First-principles data

- ScNiSn [No. 186]: PET-OMat-S (machine-learned potential) softest optical mode frequency at q = 0 (negative if unstable) 100.3 cm⁻¹
- K2TeSe3 [Cc]: DFT (LDA) computed band-gap energy 1.80 eV
- Sn3Si5 [No. 121]: SevenNet-0 (machine-learned potential) (remark: without LO-TO splitting) highest optical phonon frequency at Γ 407 cm⁻¹
- Ti2Rh [No. 139]: rMS-RPBEl E_form -0.66 eV atom⁻¹
- TaWSe3S [No. 6], -1.5% (001) biaxial strain: HSE06+D3(BJ) computed band-gap energy 0.00 eV
- Cd2SeS [C2/m]: rVV10 density of states N(E) averaged over approximately E_F ± 0.2 eV 0.182 states/eV per atom
- HfMoS3Te [No. 156], +1.6% biaxial strain parallel to (0001), zero out-of-plane strain: rVV10 density of states N(E) averaged over approximately E_F ± 0.2 eV 0.374 states/eV per atom, ΔE vs. the undeformed cell 6.797 meV per atom, half-trace of the in-plane stress tensor (compression negative) 2.955 GPa
- BaAuIn2Ge [No. 107]: r2SCAN+D3(BJ) E_form -0.61 eV atom⁻¹
- Y6SnGeC2 [No. 225]: r2SCAN-L computed band-gap energy 0.00 eV
- Ti2WNi [No. 225], under uniaxial strain of +0.5% in the [001] direction: hybrid DFT (HSE06) density of states N(E) averaged over approximately E_F ± 0.2 eV 0.307 states/eV per atom, Fermi-surface average of v_F 3.891 10⁵ m/s, ΔE vs. the undeformed cell 0.271 meV per atom, uniaxial stress (tension positive) 1.260 GPa
- Na2Cu2SnTe4 [No. 12]: DFT-PBEsol softest optical mode frequency at q = 0 (negative if unstable) 32.65 cm⁻¹
- LaZn4In [Cmmm], on the lattice of LaCu4In: PBEsol+D3(BJ) density of states N(E) averaged over approximately E_F ± 0.2 eV 0.281 states/eV per atom